Calculated properties

Calculations on a neutral missing silver atom (Va_Ag) in tetragonal VCu2AgSe4 in P-42m, #111 (32-site supercell, all Δμ = 0 relative to the elemental phases) with MS1 (remark: doubtful: it includes the strain energy of another functional's geometry) yield a formation energy of 0.66 eV.
With vdW-DF2, we obtain for W substituting for Mo in A15 Mo3Si in Pm-3n (1 in 24) a density of states within about 0.4 eV of the Fermi level of 0.495 states/eV per atom.
With r²SCAN, we obtain for tetragonal PtIrSc2 (110) in P4/mmm, #123 (6.8 Å thick) a surface energy of 1.61 J/m2.
Calculations on orthorhombic In2Ag3Au8 in Cmmm, #65 with PBEsol yield a density of states within about 0.4 eV of the Fermi level of 0.302 states/eV per atom.
With PBEsol, we obtain for an iodine-for-tellurium substitution (ITe) in cubic NiCu3Te4 in P-43m, #215 (site fraction 1/16) a density of states within about 0.4 eV of the Fermi level of 0.698 states/eV per atom.
With rVV10, we obtain for Si substituting for Ge in CrCoGe in P63/mmc (1 in 12) a density of states within about 0.4 eV of the Fermi level of 1.062 states/eV per atom, a spin polarisation near the Fermi level of 13.38 %, a net spin moment of the cell of 29.41 μB and a largest spin moment on one atom of 1.961 μB.
With vdW-DF2, we obtain for monoclinic ordered BiSbAs0.5P1.5 in Cm, #8 (remark: doubtful: it includes the strain energy of another functional's geometry) a formation energy of 0.17 eV/atom.
Calculations on a neutral arsenic self-interstitial (As_i) in trigonal PdZrAs in P31m, #157 (27-atom simulation cell) with HSEsol yield a density of states within about 0.4 eV of the Fermi level of 0.345 states/eV per atom.
Calculations on cubic ZnNiCoGe (110) in F-43m, #216 (6.0 Å thick) with HSE06 yield a largest spin moment on one atom of 1.801 μB.
With HSE06, we obtain for monoclinic Sr6N2OF3 (010) in C2/m, #12 (5.6 Å thick) a work function of 2.28 eV.
Calculations on hexagonal CuRu in P-6m2, #187 with r²SCAN yield a volume of 12.9 Å³/atom.
With PBEsol0, we obtain for a chlorine-for-sulfur substitution (ClS) (2-fold site) in triclinic KAsS3 in P1, #1 (site fraction 1/18) a calculated widest gap near the Fermi level of 1.762 eV, a calculated gap between filled and empty levels of 1.740 eV, a net spin moment of the cell of 1 μB and a largest spin moment on one atom of 0.224 μB.
Calculations on Zr5Al3 in Fmmm with r²SCAN yield a density of states within about 0.4 eV of the Fermi level of 0.875 states/eV per atom.
Calculations on a tin-for-indium substitution (SnIn) in monoclinic In4HfMg3 in C2/m, #12 (site fraction 1/16) with r²SCAN yield a density of states within about 0.4 eV of the Fermi level of 0.436 states/eV per atom.
With GFN1-xTB (tight binding), we obtain for a two-dimensional crystal of TiSe2 a calculated gap between filled and empty levels of 0.025 eV.
Calculations on cubic In2Sc6O (111) in Fm-3m, #225 (20.5 Å thick) with LDA (remark: doubtful: it includes the strain energy of another functional's geometry) yield a surface energy of 1.49 J/m2.
Calculations on monoclinic BaO4 (100) in C2/c, #15 (4.9 Å thick) with HSE06 yield a calculated band gap of 0.95 eV.
Calculations on Zr2Ti3N5 in Immm with PBEsol (remark: without LO-TO splitting) yield a highest zone-center phonon of 598 cm-1.
With HSE12s+SOC, we obtain for monoclinic Zn10Au3PdMg2 in Cm, #8 a density of states within about 0.4 eV of the Fermi level of 0.248 states/eV per atom.
Calculations on a rhenium-for-indium substitution (Re_In) in wolframite-type VInO4 in P2/c, #13 (site fraction 1/4) with PBEsol yield a calculated widest gap near the Fermi level of 1.252 eV and a calculated gap between filled and empty levels of 0.000 eV.
With N12, we obtain for the (010) surface of Sc2SbBi in Pbcm (10.8 Å film) a density of states within about 0.2 eV of the Fermi level of 0.259 states/eV per atom.
With MS-B86bl, we obtain for orthorhombic Pt3Mo (110) in Pmmm, #47 (4.5 Å thick) a density of states within about 0.2 eV of the Fermi level of 0.920 states/eV per atom.
Calculations on a hafnium-for-scandium substitution (HfSc) (site 4 of 4) in monoclinic AlSc4YN6 in Pm, #6 (site fraction 1/16) with r2SCAN+rVV10 (remark: doubtful: it includes the strain energy of another functional's geometry) yield a substitution energy of -0.32 eV.
With r²SCAN, we obtain for a boron-for-carbon substitution (BC) (site 2 of 4) in hexagonal W5Nb2C7 in P-6m2, #187 (B doping level: 14.3%) a density of states within about 0.4 eV of the Fermi level of 0.399 states/eV per atom.
Calculations on a neutral missing yttrium atom (VY) in cubic YMg3 in Pm-3m, #221 (32-atom cell, Y-rich growth conditions) with HSE06 (remark: doubtful: it includes the strain energy of another functional's geometry) yield a formation energy of 1.86 eV.
Calculations on Nb substituting for Ti in Ti2ZnN in P63/mmc (1 in 16) with r²SCAN yield a lattice constant a of 3.008 Å, a lattice constant c of 13.34 Å, a mean distance from the doped site to its 3 nearest neighbours of 2.150 Å and a change in volume per atom of 0.489 %.
Calculations on a neutral Ta vacancy in TaWCr2 in P4/mmm (32-atom cell, from the pure elements) with r²SCAN yield a formation energy of 5.19 eV.
Calculations on a sodium-for-calcium substitution (NaCa) (site 1 of 2) in two-layer pseudowollastonite (CaSiO3) (site fraction 1/6) with r²SCAN yield a net spin moment of the cell of 1 μB and a largest spin moment on one atom of 0.093 μB.
With HSE06, we obtain for the (11-20) surface of ScHfP2 in R-3m (12.9 Å film) a calculated band gap of 0.00 eV.
With PET-MAD-S 1.6 (machine-learned potential), we obtain for Ti3Cu4Si2 in P-62m a shear modulus (Hill average) of 73.93 GPa, a Young's modulus (Hill average) of 189.8 GPa, an elastic constant C11 of 239.2 GPa, an elastic constant C12 of 84.10 GPa, an elastic constant C13 of 115.9 GPa and an elastic constant C33 of 205.8 GPa.
Calculations on a copper-for-cadmium substitution (CuCd) (site 1 of 3) in trigonal ordered Mg0.125Cd0.875O in P3m1, #156 (Cu doping level: 14.3%) with PBEsol+DMFT yield a largest lasting moment of a d shell in the paramagnet of 0.944 μB and a largest instantaneous moment of a d shell of 0.977 μB.
With r²SCAN, we obtain for cubic Al2CoRh (110) in Fm-3m, #225 (16.4 Å thick) a work function of 4.95 eV.